Simulation summary

formula	space group	case	method	result
ZnTe	F-43m	Ru on Zn's site	r2SCAN+rVV10	nearest-neighbour distance dNN of Ru (neighbour: Te), charge +2 2.56 Å; displacement of Ru from the lattice site in charge state +2 0.10 Å; nearest-neighbour distance dNN of Ru (neighbour: Te), charge +1 2.59 Å; displacement of Ru from the lattice site in charge state +1 0.04 Å; nearest-neighbour distance dNN of Ru (neighbour: Te), charge 0 2.61 Å; displacement of Ru from the lattice site in charge state 0 0.01 Å
rhombohedral Sb2Te3	-	ruthenium replacing antimony	DFT-HSE06	nearest-neighbour distance dNN of Ru (neighbour: Te), charge -1 2.67 Å; displacement of Ru from the lattice site in charge state -1 0.30 Å